Calculated properties

compound & space group & system & functional & remark & result & expt. \\
\hline
K$_4$Sb$_3$Br$_3$ & Cm, #8 & - & PBE & - & N(E) within ~0.2 eV of E$_F$ 0.418 states/eV per atom & - \\
B27 TiSi & - & ε_[010] = +0.5%, uniaxial & r²SCAN & - & N(E) within ~0.2 eV of E$_F$ 0.274 states/eV per atom; strain energy per atom 0.232 meV per atom; uniaxial stress (tension positive) 1.144 GPa & - \\
Nb$_4$C$_3$N & Pm-3m, #221 & - & PBEsol & doubtful & N(E) within ~0.2 eV of E$_F$ 0.366 states/eV per atom & - \\
NbFeBa$_2$O$_6$ & P4/mmm, #123 & (001) biaxial strain, ε = -0.75% & PBEsol & - & N(E) within ~0.2 eV of E$_F$ 0.249 states/eV per atom; spin polarisation of the electronic states near the Fermi level -46.21 %; highest spin magnetic moment among all atomic sites 3.256 Bohr magnetons; strain energy per atom 1.404 meV per atom; ⟨σ$_∥$⟩ (tension positive) -2.251 GPa & - \\
Ta$_3$HfSi$_4$ & Pmm2, #25 & - & r²SCAN & - & N(E) within ~0.2 eV of E$_F$ 0.404 states/eV per atom & - \\
Cr$_3$TiO$_6$ & R3, #146 & ε_[1-100] = -1%, uniaxial & PBEsol & - & N(E) within ~0.2 eV of E$_F$ 0.375 states/eV per atom; spin polarisation of the electronic states near the Fermi level -99.78 %; highest spin magnetic moment among all atomic sites 2.147 Bohr magnetons; strain energy per atom 0.478 meV per atom; uniaxial stress (tension positive) -1.532 GPa & - \\
RuNi2Cu2 & C2/m & +3% biaxial strain in the (100) plane & PBEsol & - & N(E) within ~0.2 eV of E$_F$ 1.147 states/eV per atom; spin polarisation of the electronic states near the Fermi level -18.92 %; highest spin magnetic moment among all atomic sites 0.931 Bohr magnetons; strain energy per atom 13.45 meV per atom; ⟨σ$_∥$⟩ (tension positive) 5.871 GPa & - \\
Sn2GeSi & Cm & - & MS2 & - & N(E) within ~0.2 eV of E$_F$ 0.357 states/eV per atom; Fermi-surface average of v$_F$ 9.535 10⁵ m/s & - \\
siderite (FeCO3) & R-3c & +4.5% shear strain between [1-100] and [0001] & PBEsol & - & N(E) within ~0.2 eV of E$_F$ 0.888 states/eV per atom; spin polarisation of the electronic states near the Fermi level -100 %; highest spin magnetic moment among all atomic sites 3.587 Bohr magnetons; strain energy per atom 2.721 meV per atom; shearing stress (τ) 2.093 GPa & unstrained FeCO3 (calcite type, R-3c): ordered moment 5 μB (for Fe, neutron diffraction) \\
tetragonal SrSi$_2$ & - & (110) biaxial strain, ε = +3% & RPBE & - & N(E) within ~0.2 eV of E$_F$ 0.349 states/eV per atom; strain energy per atom 15.01 meV per atom; ⟨σ$_∥$⟩ (tension positive) 3.126 GPa & - \\
AgPt & P-6m2, #187 & - & PBEsol & - & N(E) within ~0.2 eV of E$_F$ 0.389 states/eV per atom; Fermi-surface average of v$_F$ 8.682 10⁵ m/s & - \\
Ti$_3$TaSi$_3$Ge & Pm, #6 & - & optB88-vdW & - & N(E) within ~0.2 eV of E$_F$ 0.608 states/eV per atom & - \\
CrMoSe$_6$ & Pm, #6 & under 4.5 GPa pressure & rVV10 & - & N(E) within ~0.2 eV of E$_F$ 0.359 states/eV per atom & - \\
Nb$_2$Ta$_2$C$_3$Si & R3m, #160 & - & LDA & - & N(E) within ~0.2 eV of E$_F$ 0.525 states/eV per atom & - \\
B1 NbC & - & - & PBEsol & - & N(E) within ~0.2 eV of E$_F$ 0.360 states/eV per atom; Fermi-surface average of v$_F$ 8.177 10⁵ m/s & - \\
MoWGe$_2$Si$_2$ & Cmmm, #65 & [100]–[010] shear strain: +2.25% & LAK & - & N(E) within ~0.2 eV of E$_F$ 0.082 states/eV per atom; strain energy per atom 4.221 meV per atom; shearing stress (τ) 4.156 GPa & - \\
fluorite-type SnO$_2$ & - & - & PBE & - & N(E) within ~0.2 eV of E$_F$ 0.030 states/eV per atom & - \\
Al$_2$NiRu & P4/mmm, #123 & (001) biaxial strain, ε = -0.8% & LAK & - & N(E) within ~0.2 eV of E$_F$ 0.335 states/eV per atom; Fermi-surface average of v$_F$ 5.465 10⁵ m/s; strain energy per atom 1.780 meV per atom; ⟨σ$_∥$⟩ (tension positive) -2.867 GPa & - \\
Ni$_3$PdGe$_2$Si$_2$ & Pm, #6 & - & PBE & - & N(E) within ~0.2 eV of E$_F$ 0.339 states/eV per atom & - \\
CuPdCo & P-3m1, #164 & (0001) biaxial strain, ε = -0.75% & PBEsol & - & N(E) within ~0.2 eV of E$_F$ 0.913 states/eV per atom; spin polarisation of the electronic states near the Fermi level -60.59 %; highest spin magnetic moment among all atomic sites 1.838 Bohr magnetons; strain energy per atom 2.052 meV per atom & - \\
Al$_6$WNb & P4/mmm, #123 & under 8 GPa pressure & PBEsol & - & N(E) within ~0.2 eV of E$_F$ 0.428 states/eV per atom & - \\
Bi$_3$GaSc$_2$ & P-6m2, #187 & (11-20) biaxial strain, ε = -0.75% & PBE & - & N(E) within ~0.2 eV of E$_F$ 0.648 states/eV per atom; strain energy per atom 0.291 meV per atom; ⟨σ$_∥$⟩ (tension positive) -0.262 GPa & - \\
AuCu3-type Pb$_3$La & - & - & RPBE & - & N(E) within ~0.2 eV of E$_F$ 0.708 states/eV per atom & - \\
rock-salt InTe & - & - & PBEsol+SOC & - & N(E) within ~0.2 eV of E$_F$ 0.506 states/eV per atom & - \\
NbTi$_2$Hf$_2$N$_5$ & R3m, #160 & +1% (0001) biaxial strain, out-of-plane dimension fixed & PBE & - & N(E) within ~0.2 eV of E$_F$ 0.380 states/eV per atom; strain energy per atom 3.901 meV per atom; ⟨σ$_∥$⟩ (tension positive) 5.933 GPa & - \\
RhSi & P2$_1$/c, #14 & (100) biaxial strain, ε = -1% & r²SCAN & doubtful & N(E) within ~0.2 eV of E$_F$ 0.071 states/eV per atom & - \\
ZnCuAs & F-43m, #216 & (001) biaxial strain, ε = +2% & r²SCAN & - & N(E) within ~0.2 eV of E$_F$ 0.078 states/eV per atom & - \\
Sc$_2$GeSi & Amm2, #38 & (001) biaxial strain, ε = -0.5% & r²SCAN & - & N(E) within ~0.2 eV of E$_F$ 0.450 states/eV per atom; Fermi-surface average of v$_F$ 4.871 10⁵ m/s & - \\
Ta2Nb3N5 & R-3m & at 20 GPa & r²SCAN & - & N(E) within ~0.2 eV of E$_F$ 0.407 states/eV per atom & - \\
Ni$_2$NBr & P3m1, #156 & under 20 GPa pressure & PBEsol & - & N(E) within ~0.2 eV of E$_F$ 0.920 states/eV per atom & - \\
TaNbN$_2$ & P-6m2, #187 & - & PBE & doubtful & N(E) within ~0.2 eV of E$_F$ 0.064 states/eV per atom & - \\
CaGeCO & P3m1, #156 & - & PW91 & - & N(E) within ~0.2 eV of E$_F$ 0.939 states/eV per atom; Fermi-surface average of v$_F$ 1.681 10⁵ m/s & - \\